molybdenum disilicide (I4/mmm), cleavage fracture on a (001) plane decorated with Se_Si substitutional defects, C11b structure, 2.44 Se per nm² or 1 per 4 primitive cells of the plane, charge-neutral cell, cleaved between atomic planes 1.33 Å apart, Si-terminated on both sides | PBEsol on rescaled r2SCAN geometries (remark: not checked against measurements) | change in relaxed ideal work of fracture per Se atom (energy at the new surface minus that in the bulk, negative if embrittling): -2.70 eV | relative change in relaxed cleavage energy compared with the pristine crystal: -20.1 % | relaxed cleavage energy (sum over both faces): 4.21 J/m²